Relaxed structures from a DFT study of Ni (Fm-3m); in tension along [100]

They can include metastable forms, forms that only their symmetry keeps from distorting, and reference structures, such as a clean host or a free molecule. Many lattices were held, and may come from another functional.

The crystal (Ni, net moment 0.6 μB), relaxed in PBEsol with its tensile strain held at 1% and its other strains free:
{"group": "I4/mmm", "cell": {"a": 2.441, "c": 3.5}, "sites": [["Ni", "2a", 0, 0, 0]]}

The crystal (Ni, net moment 0.6 μB), relaxed in PBEsol with its tensile strain held at 2.5% and its other strains free:
{"group": "I4/mmm", "cell": {"a": 2.429, "c": 3.552}, "sites": [["Ni", "2a", 0, 0, 0]]}

The crystal (Ni, net moment 0.6 μB), relaxed in PBEsol with its tensile strain held at 5% and its other strains free:
{"group": "I4/mmm", "cell": {"a": 2.411, "c": 3.639}, "sites": [["Ni", "2a", 0, 0, 0]]}

The crystal (Ni, net moment 0.6 μB), relaxed in PBEsol with its tensile strain held at 7.5% and its other strains free:
{"group": "I4/mmm", "cell": {"a": 2.395, "c": 3.725}, "sites": [["Ni", "2a", 0, 0, 0]]}

The crystal (Ni, net moment 0.6 μB), relaxed in PBEsol with its tensile strain held at 10% and its other strains free:
{"group": "I4/mmm", "cell": {"a": 2.381, "c": 3.812}, "sites": [["Ni", "2a", 0, 0, 0]]}

The crystal (Ni, net moment 0.6 μB), relaxed in PBEsol with its tensile strain held at 12.5% and its other strains free:
{"group": "I4/mmm", "cell": {"a": 2.369, "c": 3.898}, "sites": [["Ni", "2a", 0, 0, 0]]}

The crystal (Ni, net moment 0.6 μB), relaxed in PBEsol with its tensile strain held at 15% and its other strains free:
{"group": "I4/mmm", "cell": {"a": 2.356, "c": 3.985}, "sites": [["Ni", "2a", 0, 0, 0]]}

The crystal (Ni, net moment 0.6 μB), relaxed in PBEsol with its tensile strain held at 17.5% and its other strains free:
{"group": "I4/mmm", "cell": {"a": 2.344, "c": 4.072}, "sites": [["Ni", "2a", 0, 0, 0]]}

The crystal (Ni, net moment 0.6 μB), relaxed in PBEsol with its tensile strain held at 20% and its other strains free:
{"group": "I4/mmm", "cell": {"a": 2.333, "c": 4.158}, "sites": [["Ni", "2a", 0, 0, 0]]}

The crystal (Ni, net moment 0.6 μB), relaxed in PBEsol with its tensile strain held at 22.5% and its other strains free:
{"group": "I4/mmm", "cell": {"a": 2.325, "c": 4.245}, "sites": [["Ni", "2a", 0, 0, 0]]}

The crystal (Ni, net moment 0.6 μB), relaxed in PBEsol with its tensile strain held at 25% and its other strains free:
{"group": "I4/mmm", "cell": {"a": 2.317, "c": 4.332}, "sites": [["Ni", "2a", 0, 0, 0]]}

The crystal (Ni, net moment 0.6 μB), relaxed in PBEsol with its tensile strain held at 27.5% and its other strains free:
{"group": "I4/mmm", "cell": {"a": 2.311, "c": 4.418}, "sites": [["Ni", "2a", 0, 0, 0]]}

The crystal (Ni, net moment 0.6 μB), relaxed in PBEsol with its tensile strain held at 30% and its other strains free:
{"group": "I4/mmm", "cell": {"a": 2.305, "c": 4.505}, "sites": [["Ni", "2a", 0, 0, 0]]}

The crystal (Ni, net moment 0.6 μB), relaxed in PBEsol with its tensile strain held at 32.5% and its other strains free:
{"group": "I4/mmm", "cell": {"a": 2.3, "c": 4.592}, "sites": [["Ni", "2a", 0, 0, 0]]}

The crystal (Ni, net moment 0.6 μB), relaxed in PBEsol with its tensile strain held at 35% and its other strains free:
{"group": "I4/mmm", "cell": {"a": 2.295, "c": 4.678}, "sites": [["Ni", "2a", 0, 0, 0]]}

The crystal (Ni, net moment 0.6 μB), relaxed in PBEsol with its tensile strain held at 40% and its other strains free:
{"group": "I4/mmm", "cell": {"a": 2.286, "c": 4.851}, "sites": [["Ni", "2a", 0, 0, 0]]}

The crystal (Ni, net moment 0.6 μB), relaxed in PBEsol with its tensile strain held at 42.5% and its other strains free:
{"group": "I4/mmm", "cell": {"a": 2.282, "c": 4.938}, "sites": [["Ni", "2a", 0, 0, 0]]}

The crystal (Ni, net moment 0.6 μB), relaxed in PBEsol with its tensile strain held at 45% and its other strains free:
{"group": "I4/mmm", "cell": {"a": 2.279, "c": 5.025}, "sites": [["Ni", "2a", 0, 0, 0]]}

The crystal (Ni, net moment 0.6 μB), relaxed in PBEsol with its tensile strain held at 37.5% and its other strains free:
{"group": "I4/mmm", "cell": {"a": 2.29, "c": 4.765}, "sites": [["Ni", "2a", 0, 0, 0]]}

The crystal (Ni, net moment 0.7 μB), relaxed in r2SCAN with its tensile strain held at 1% and its other strains free:
{"group": "I4/mmm", "cell": {"a": 2.449, "c": 3.51}, "sites": [["Ni", "2a", 0, 0, 0]]}

The crystal (Ni, net moment 0.7 μB), relaxed in r2SCAN with its tensile strain held at 2.5% and its other strains free:
{"group": "I4/mmm", "cell": {"a": 2.437, "c": 3.563}, "sites": [["Ni", "2a", 0, 0, 0]]}

The crystal (Ni, net moment 0.8 μB), relaxed in r2SCAN with its tensile strain held at 5% and its other strains free:
{"group": "I4/mmm", "cell": {"a": 2.42, "c": 3.65}, "sites": [["Ni", "2a", 0, 0, 0]]}

The crystal (Ni, net moment 0.8 μB), relaxed in r2SCAN with its tensile strain held at 7.5% and its other strains free:
{"group": "I4/mmm", "cell": {"a": 2.405, "c": 3.736}, "sites": [["Ni", "2a", 0, 0, 0]]}

The crystal (Ni, net moment 0.8 μB), relaxed in r2SCAN with its tensile strain held at 10% and its other strains free:
{"group": "I4/mmm", "cell": {"a": 2.392, "c": 3.823}, "sites": [["Ni", "2a", 0, 0, 0]]}

The crystal (Ni, net moment 0.8 μB), relaxed in r2SCAN with its tensile strain held at 12.5% and its other strains free:
{"group": "I4/mmm", "cell": {"a": 2.38, "c": 3.91}, "sites": [["Ni", "2a", 0, 0, 0]]}

The crystal (Ni, net moment 0.8 μB), relaxed in r2SCAN with its tensile strain held at 15% and its other strains free:
{"group": "I4/mmm", "cell": {"a": 2.369, "c": 3.997}, "sites": [["Ni", "2a", 0, 0, 0]]}

The crystal (Ni, net moment 0.8 μB), relaxed in r2SCAN with its tensile strain held at 17.5% and its other strains free:
{"group": "I4/mmm", "cell": {"a": 2.36, "c": 4.084}, "sites": [["Ni", "2a", 0, 0, 0]]}

The crystal (Ni, net moment 0.8 μB), relaxed in r2SCAN with its tensile strain held at 20% and its other strains free:
{"group": "I4/mmm", "cell": {"a": 2.35, "c": 4.171}, "sites": [["Ni", "2a", 0, 0, 0]]}

The crystal (Ni, net moment 0.8 μB), relaxed in r2SCAN with its tensile strain held at 22.5% and its other strains free:
{"group": "I4/mmm", "cell": {"a": 2.342, "c": 4.258}, "sites": [["Ni", "2a", 0, 0, 0]]}

The crystal (Ni, net moment 0.8 μB), relaxed in r2SCAN with its tensile strain held at 25% and its other strains free:
{"group": "I4/mmm", "cell": {"a": 2.335, "c": 4.345}, "sites": [["Ni", "2a", 0, 0, 0]]}

The crystal (Ni, net moment 0.8 μB), relaxed in r2SCAN with its tensile strain held at 27.5% and its other strains free:
{"group": "I4/mmm", "cell": {"a": 2.328, "c": 4.432}, "sites": [["Ni", "2a", 0, 0, 0]]}

The crystal (Ni, net moment 0.8 μB), relaxed in r2SCAN with its tensile strain held at 30% and its other strains free:
{"group": "I4/mmm", "cell": {"a": 2.319, "c": 4.518}, "sites": [["Ni", "2a", 0, 0, 0]]}

The crystal (Ni, net moment 0.8 μB), relaxed in r2SCAN with its tensile strain held at 35% and its other strains free:
{"group": "I4/mmm", "cell": {"a": 2.305, "c": 4.692}, "sites": [["Ni", "2a", 0, 0, 0]]}

The crystal (Ni, net moment 0.8 μB), relaxed in r2SCAN with its tensile strain held at 37.5% and its other strains free:
{"group": "I4/mmm", "cell": {"a": 2.301, "c": 4.779}, "sites": [["Ni", "2a", 0, 0, 0]]}

The crystal (Ni, net moment 0.8 μB), relaxed in r2SCAN with its tensile strain held at 40% and its other strains free:
{"group": "I4/mmm", "cell": {"a": 2.296, "c": 4.866}, "sites": [["Ni", "2a", 0, 0, 0]]}

The crystal (Ni, net moment 0.8 μB), relaxed in r2SCAN with its tensile strain held at 32.5% and its other strains free:
{"group": "I4/mmm", "cell": {"a": 2.312, "c": 4.605}, "sites": [["Ni", "2a", 0, 0, 0]]}

The crystal (Ni, net moment 0.7 μB), relaxed in RPBE with its tensile strain held at 1% and its other strains free:
{"group": "I4/mmm", "cell": {"a": 2.504, "c": 3.589}, "sites": [["Ni", "2a", 0, 0, 0]]}

The crystal (Ni, net moment 0.7 μB), relaxed in RPBE with its tensile strain held at 2.5% and its other strains free:
{"group": "I4/mmm", "cell": {"a": 2.492, "c": 3.642}, "sites": [["Ni", "2a", 0, 0, 0]]}

The crystal (Ni, net moment 0.7 μB), relaxed in RPBE with its tensile strain held at 5% and its other strains free:
{"group": "I4/mmm", "cell": {"a": 2.474, "c": 3.731}, "sites": [["Ni", "2a", 0, 0, 0]]}

The crystal (Ni, net moment 0.7 μB), relaxed in RPBE with its tensile strain held at 7.5% and its other strains free:
{"group": "I4/mmm", "cell": {"a": 2.458, "c": 3.82}, "sites": [["Ni", "2a", 0, 0, 0]]}

The crystal (Ni, net moment 0.7 μB), relaxed in RPBE with its tensile strain held at 10% and its other strains free:
{"group": "I4/mmm", "cell": {"a": 2.445, "c": 3.909}, "sites": [["Ni", "2a", 0, 0, 0]]}

The crystal (Ni, net moment 0.7 μB), relaxed in RPBE with its tensile strain held at 12.5% and its other strains free:
{"group": "I4/mmm", "cell": {"a": 2.431, "c": 3.998}, "sites": [["Ni", "2a", 0, 0, 0]]}

The crystal (Ni, net moment 0.7 μB), relaxed in RPBE with its tensile strain held at 15% and its other strains free:
{"group": "I4/mmm", "cell": {"a": 2.421, "c": 4.087}, "sites": [["Ni", "2a", 0, 0, 0]]}

The crystal (Ni, net moment 0.7 μB), relaxed in RPBE with its tensile strain held at 17.5% and its other strains free:
{"group": "I4/mmm", "cell": {"a": 2.41, "c": 4.175}, "sites": [["Ni", "2a", 0, 0, 0]]}

The crystal (Ni, net moment 0.7 μB), relaxed in RPBE with its tensile strain held at 20% and its other strains free:
{"group": "I4/mmm", "cell": {"a": 2.401, "c": 4.264}, "sites": [["Ni", "2a", 0, 0, 0]]}

The crystal (Ni, net moment 0.7 μB), relaxed in RPBE with its tensile strain held at 22.5% and its other strains free:
{"group": "I4/mmm", "cell": {"a": 2.393, "c": 4.353}, "sites": [["Ni", "2a", 0, 0, 0]]}

The crystal (Ni, net moment 0.7 μB), relaxed in RPBE with its tensile strain held at 25% and its other strains free:
{"group": "I4/mmm", "cell": {"a": 2.385, "c": 4.442}, "sites": [["Ni", "2a", 0, 0, 0]]}

The crystal (Ni, net moment 0.7 μB), relaxed in RPBE with its tensile strain held at 27.5% and its other strains free:
{"group": "I4/mmm", "cell": {"a": 2.378, "c": 4.531}, "sites": [["Ni", "2a", 0, 0, 0]]}

The crystal (Ni, net moment 0.7 μB), relaxed in RPBE with its tensile strain held at 30% and its other strains free:
{"group": "I4/mmm", "cell": {"a": 2.372, "c": 4.62}, "sites": [["Ni", "2a", 0, 0, 0]]}

The crystal (Ni, net moment 0.7 μB), relaxed in RPBE with its tensile strain held at 32.5% and its other strains free:
{"group": "I4/mmm", "cell": {"a": 2.367, "c": 4.708}, "sites": [["Ni", "2a", 0, 0, 0]]}

The crystal (Ni, net moment 0.7 μB), relaxed in RPBE with its tensile strain held at 37.5% and its other strains free:
{"group": "I4/mmm", "cell": {"a": 2.357, "c": 4.886}, "sites": [["Ni", "2a", 0, 0, 0]]}

The crystal (Ni, net moment 0.7 μB), relaxed in RPBE with its tensile strain held at 40% and its other strains free:
{"group": "I4/mmm", "cell": {"a": 2.353, "c": 4.975}, "sites": [["Ni", "2a", 0, 0, 0]]}

The crystal (Ni, net moment 0.7 μB), relaxed in RPBE with its tensile strain held at 42.5% and its other strains free:
{"group": "I4/mmm", "cell": {"a": 2.349, "c": 5.064}, "sites": [["Ni", "2a", 0, 0, 0]]}

The crystal (Ni, net moment 0.7 μB), relaxed in RPBE with its tensile strain held at 35% and its other strains free:
{"group": "I4/mmm", "cell": {"a": 2.361, "c": 4.797}, "sites": [["Ni", "2a", 0, 0, 0]]}
